[DD-PBE0 on HSE06 geometries] wurtzite AlN [P6_3mc, No. 186], complex of a H interstitial defect and substitutional Zn on the Al site, charge -1, spin 1/2, about Cs symmetry, nucleus: Al with 4 N at 1.84 to 1.91 Å, 3.9 Å from the atom with the most spin, mean of 2 alike (remark: this charge is never the stable one): quadrupole coupling eQVzz/h of ²⁷Al = -3.95 MHz, net spin on the atom (in its Voronoi cell) = 0.014 electrons
[r2SCAN on HSE06 geometries] alpha-Al2O3 [R-3c], Na on Al's site, charge 0, spin 1, about C1 symmetry, nucleus: Al with 6 O at 1.81 to 2.02 Å, 1.88 Å from the atom with the most spin, mean of 2 alike: quadrupole coupling eQVzz/h of ²⁷Al = -5.13 MHz, net spin on the atom (in its Voronoi cell) = -0.006 electrons